Formula	Space group	Method	Total magnetic moment per atom [μB per atom]
Zr6Cr3Ir2Pt	Cmmm	PBEsol	0.18